First-principles data

RhCaN (space group P4₂/mmc), point defect Cᵢ (q = 0), supercell size: 24 atoms; vdW-DF3-opt1; density of states within about 0.4 eV of the Fermi energy: 0.422 states/eV per atom
Rh₂RuZr₃ (101̄0) (space group P3̄m1), 4.0 Å thick film; LDA (remark: doubtful: it includes the strain energy of another functional's geometry); surface energy γ: 2.2 J/m^2
IrNaS₂ (space group P3̄m1); PBEsol; mean atomic volume: 18 Å³/atom
Ga₃AgSr₂ (space group Fmmm), point defect Zn_Ga (site 1 of 2), 1 of 18 replaced; PBEsol; density of states within about 0.4 eV of the Fermi energy: 0.597 states/eV per atom